Calculated properties

Q: What does r²SCAN+rVV10 give for a Pmn21 Ag3AsS4(110)/R-3m ScAlCO(01-12) junction?
A: The work per unit area to separate the interface into two free surfaces is 1.38 J m⁻², the shortest distance across the interface is 1.83 Å and the dipole-induced potential shift at the interface is 1.43 eV.

Task: estimate the r²SCAN+rVV10 result for a Pbam PbZrO3(001)/Fd-3m ZnGa2O4(100) junction.
Answer: work per unit area to separate the interface into two free surfaces 1.87 J m⁻², shortest distance across the interface 1.88 Å and dipole-induced potential shift at the interface -1.57 eV

Task: estimate the r²SCAN+rVV10 with HSE06 band edges result for Pnma Sb2Se3(100) with an I41/a BaMoO4(001) overlayer.
Answer: valence band offset of BaMoO4 with respect to Sb2Se3 -2.42 eV and conduction band offset of BaMoO4 with respect to Sb2Se3 1.76 eV

Task: estimate the r²SCAN with HSE06 band edges result for a ScPd2Ga/AlGaAs2(001) Schottky contact (remark: this method failed its lab check).
Answer: n-type barrier height 0.79 eV and p-type barrier height 0.95 eV

Q: What does r²SCAN+rVV10 give for a P42/nmc HfO2(001) (distorted by relaxation)/Fm-3m TaC(100) junction (remark: an idealized interface; this method failed its lab check)?
A: The frozen-ion A/C of the interface is 0.3 m²/F and the ΔEOT in the optical (ion-clamped) limit is 0.1 Å.

Task: estimate the r²SCAN+rVV10 result for F-43m SiGe(110) with a F-43m GaAs(110) overlayer, fit 2 (remark: this method missed its lab check).
Answer: valence band offset of GaAs with respect to SiGe -0.33 eV and conduction band offset of GaAs with respect to SiGe -0.09 eV

Task: estimate the r²SCAN+rVV10 result for Pmc21 InGaN2(100) [wurtzite (11-20)] on Fdd2 Au2O3(010).
Answer: work per unit area to separate the interface into two free surfaces 2.17 J m⁻², shortest distance across the interface 1.46 Å and dipole-induced potential shift at the interface -0.81 eV

Task: estimate the a dielectric-dependent hybrid + spin-orbit coupling result for the interface of BaTiO3 with LaxY1−xScO3 (x = 0.5), strained to SrTiO3 (001) (remark: this method failed a lab check: barrier for electrons).
Answer: conduction band offset of La0.5Y0.5ScO3 with respect to BaTiO3 3.069 eV

Q: What does r²SCAN+rVV10 give for a R-3m Bi4Te3(10-14)/F-43m ZnTe(111)B junction?
A: The work per unit area to separate the interface into two free surfaces is 0.56 J m⁻², the shortest distance across the interface is 2.69 Å and the dipole-induced potential shift at the interface is -1.22 eV.

Task: estimate the r²SCAN+rVV10 result for a P63/mmc Mg(0001)/P63/mmc Zr(0001) junction.
Answer: work per unit area to separate the interface into two free surfaces 2.26 J m⁻², shortest distance across the interface 2.96 Å and ΔΦ (Mg relative to Zr) -0.54 eV

Task: estimate the r²SCAN with HSE06 band edges result for a Zr3Fe/a-HfO2 gate stack (remark: a learned potential made the glass; doubtful).
Answer: p-type barrier height 4.368 eV

Task: estimate the r²SCAN+rVV10 result for 1L-PtTeSe/1L-InSe.
Answer: interlayer binding energy 13.46 meV Å⁻², interlayer spacing 3.338 Å and interface dipole (ID) 0.104 eV